compound & case & theory & remark & result \\
\hline
the gas-phase dissociative electron attachment e⁻ + ClO2F → ClOF⁻ + O & - & PBE0-D3(BJ)//ωB97X-D3(BJ) & not checked against measurements & reaction threshold energy from thermochemistry at 0 K 0.12 eV \\
the reaction Ru(CH3)Cp(CO)* → Ru(CH3)(CO)* + (Cp)* on Ru(0001) & - & r2SCAN+rVV10//rev-vdW-DF2 & the same calculation in rev-vdW-DF2 missed its lab check; DFT didn't follow the whole path & intrinsic activation energy of the surface step, from the adsorbed reactant 0.68 eV \\
rearranged configuration of a-SiO2 with free surface OH after HF adsorption at 4.1 molecules/nm² & simulation cell with a 1.45 nm² cross-section parallel to the surface & r2SCAN+rVV10 & a rebuilt layer, which a real surface needn't reach; from a provisional projection; one patch of a glass that a learned potential made & average ICOHP of the F-Si bonds for added F coordinated to 1 Si -8.94 eV; average F–Si ICOBI of added F atoms coordinated to 1 Si 0.66 \\
amorphous 5:1:6 indium-gallium-zinc oxide & Zn atom (bonded to 4 O; 3.44 Å from the defect) at an O vacancy holding one H (charge -1; as H on metal; the missing O was bonded to 1 In, 1 Ga and 2 Zn; nearest metals Zn at 2.0 Å, In at 2.1 Å, Zn at 2.3 Å, Ga at 2.4 Å and Zn at 2.9 Å) & r²SCAN & such values missed their lab check; a learned potential made the glass; it may ionize in a larger cell; metals trap two of the electrons, and in HSE06 such forms are almost never as stable as charge +1; the sign means little, as η is near 1 & ⁶⁷Zn C_Q -25.1 MHz; quadrupole asymmetry parameter η 1 \\
a-In-Ga-O (cation ratio In:Ga = 1:1) & O atom (bonded to 3 In and 1 Ga; 3.61 Å from the defect) at interstitial H (charge +1; as a hydroxyl; nearest metals Ga at 2.4 Å, In at 2.6 Å, In at 2.6 Å, In at 2.9 Å and In at 3.2 Å) & HSE06 on r2SCAN geometries & such values missed their lab check; a learned potential made the glass & oxygen-17 quadrupolar coupling C_Q 1.81 MHz \\
clean Cu(111) & reaction Ru(EtCp)2 → C14H17Ru* + H* (by C-H scission; Ru(EtCp)2 = bis(ethylcyclopentadienyl)ruthenium) at a full inhibitor layer of acetylacetone (enol) (bound by Hacac → C5H7O2* + ½ H2; 2.7 per nm²), cell footprint 1.48 nm² & rev-vdW-DF2//r2SCAN+rVV10 & not checked against measurements; the inhibitors move aside, over an unknown barrier & ΔE_rxn (separated reactants → adsorbed products) 0.85 eV \\
amorphous Ga-Zn oxide (Ga:Zn = 1:1) & Zn atom (neighbours O at 1.85, 1.97 and 1.97 Å; nearest metal Ga at 2.71 Å; 2.04 Å from the defect) at an O vacancy (charge +1; the missing O was bonded to 1 Ga and 2 Zn; nearest metals Ga at 1.7 Å, Zn at 2.0 Å, Zn at 2.1 Å, Zn at 2.9 Å and Zn at 3.8 Å) & HSE06 on r2SCAN geometries & a learned potential made the glass; this form is never the stable one in HSE06 & s-orbital spin population in the atom's PAW sphere 0.007 electrons; α minus β p-electron population in the atom's PAW sphere 0.016 electrons; on-site d spin population (PAW sphere) 0.009 electrons \\
a-In-Ga-O (cation ratio In:Ga = 1:5) & O atom (bonded to 3 In; 2.66 Å from the defect) at interstitial H (charge -1; as H on metal; nearest metals Ga at 1.5 Å, Ga at 2.8 Å, Ga at 3.1 Å, Ga at 3.3 Å and In at 3.4 Å) & r²SCAN & such values missed their lab check; a learned potential made the glass; usually not the lowest form at this charge & oxygen-17 quadrupolar coupling C_Q 6.41 MHz; quadrupole asymmetry parameter η 0.44 \\
clean Al(111) & Mo atom (in Cl3Mo; bonded to 3 Cl, and to 7 Al of the surface) of the adsorbed product of the step MoCl4* → MoCl3* + Cl* (earlier: MoCl5 dissociates at its bond to Cl), coverage = 0.91/nm2 & PBEsol ΔSCF on r2SCAN+rVV10 geometries & its lab check passed, but had no case like this; its calibration, in a metal, may not carry over; the product may have lower forms; less sure for a transition metal in a compound & EB(Mo 3d5/2) (EF = 0, calibrated to one experimental line) 227.33 eV \\
the transition state of the gas-phase reaction HfI4 + cyclo[NHSiH2NHSiH2] → Hf(cyclo[NSiH2NHSiH2])I3 + HI & singlet path; second reactant: a molecular model of a silazane ring of two Si; surface modeled: silicon nitride & ωB97X-D3(BJ) & - & absolute frequency of the imaginary mode 272 cm^-1; Σq_Hirshfeld (atoms of reactant 1) 0.03 e \\
bcc Mo(100) under a thin melt-quenched SiO2 layer deposited with about 4 extra O atoms per nm² & 43 atoms/nm² layer, averaged over 2 samples, 159 Å² surface cell & PBEsol + Boltzmann transport & the same calculation in r2SCAN missed its lab check; a learned potential made the layer; the bare face reconstructs in this cell & drift-momentum loss fraction 1 − p on electron scattering (specular = 0) 0.787; dρ/d(1/t) per surface in the thick-film limit 9.64 μΩ cm nm \\
Cl-covered Ge(001)-2×1 & reaction SiCl2(g) + Cl* → SiCl3* (insertion in a surface bond) at a surface Ge atom, cell cross-section 2.56 nm² parallel to the surface & HSE06-D3(BJ)//r2SCAN+rVV10 & not checked against measurements & activation barrier relative to the adsorbed state 0.09 eV; transition state energy with respect to the isolated reactants -0.29 eV; reverse activation energy 2.00 eV; effective energy barrier (largest climb from any state to any later state on the path) 0.09 eV \\